First-principles data

When Mn5Pd6In in P2/m is calculated with DFT (r2SCAN), the Drude plasma energy ħΩ_p is 2.46 eV, the rms electron group velocity at EF is 2.78 ×10⁵ m/s, the figure of merit ρ0λ is 25.7 ×10⁻¹⁶ Ω m², the minimum plasma frequency is 2.28 eV, the maximum plasma frequency is 2.56 eV and the ρ × λ (best axis) is 23.8 ×10⁻¹⁶ Ω m².

We ran DFT (r2SCAN) on CeNi2Zn in P6_3/mmc and found that its Drude plasma energy ħΩ_p is 1.86 eV, its rms electron group velocity at EF is 1.39 ×10⁵ m/s, its figure of merit ρ0λ is 23.7 ×10⁻¹⁶ Ω m², its minimum plasma frequency is 1.59 eV, its maximum plasma frequency is 1.98 eV and its ρ × λ (best axis) is 21.3 ×10⁻¹⁶ Ω m².